Calculated properties

Task: estimate the r2SCAN+rVV10 result for monoclinic GeTeSe in #11.
Answer: total magnetic moment per atom 0.00 μ_B/atom

Task: estimate the r2SCAN+rVV10 result for tetragonal AgZn2AlSe4 in #121.
Answer: total magnetic moment per atom 0.00 μ_B/atom

Task: estimate the DFT-PBEsol result for BaLa3Te4 in Cmmm.
Answer: total magnetic moment per atom 0.00 μ_B/atom

Task: estimate the DFT-r2SCAN result for triclinic Mg8Hg3MoS12 in #1.
Answer: total magnetic moment per atom 0.00 μ_B/atom

Q: What does DFT-r2SCAN give for Ti16Si31P in C2?
A: The total magnetic moment per atom is 0.00 μ_B/atom.

Q: What does r2SCAN+U+rVV10 give for triclinic Gd3CuO6 in #2?
A: The total magnetic moment per atom is 0.00 μ_B/atom.

Q: What does r2SCAN+rVV10 give for triclinic In16Nb15MoO48 in #1 (remark: the magnetic order is undecided)?
A: The total magnetic moment per atom is 0.01 μ_B/atom.

Q: What does DFT-PBEsol give for orthorhombic KSn3Te4 in #65?
A: The total magnetic moment per atom is 0.00 μ_B/atom.

Task: estimate the r2SCAN+rVV10 result for monoclinic La4N2Se3 in #15.
Answer: total magnetic moment per atom 0.00 μ_B/atom

Q: What does DFT-r2SCAN give for Sc2SnO2 in I4/mmm?
A: The total magnetic moment per atom is 0.00 μ_B/atom.

Task: estimate the r2SCAN+rVV10 result for In4GeBi4 in I4/m.
Answer: total magnetic moment per atom 0.00 μ_B/atom

Task: estimate the DFT-HSE06 result for orthorhombic CdSiAsP in #24.
Answer: total magnetic moment per atom 0.00 μ_B/atom

Q: What does HSEsol give for tetragonal Pb3SnTe4 in #123?
A: The total magnetic moment per atom is 0.00 μ_B/atom.

Q: What does DFT-HSE06 give for rhombohedral Sr3La4O9 in #146?
A: The total magnetic moment per atom is 0.00 μ_B/atom.

Q: What does DFT-r2SCAN give for tetragonal La5GeSe4 in #87?
A: The total magnetic moment per atom is 0.00 μ_B/atom.

Q: What does DFT-r2SCAN give for orthorhombic Nd6P4Te in #63 (remark: 4f moments left out; the magnetic order is undecided)?
A: The total magnetic moment per atom is 0.06 μ_B/atom.